Calculated properties

Compound; Space group; Theory; Remark; Energy relative to the composition-weighted average of Mg2STe and Mg2SeTe in their P-6m2 forms [meV per atom]
Mg6SeS2Te3; P-62m, No. 189; DFT (LDA); doubtful: it includes the strain energy of another functional's geometry; -0.087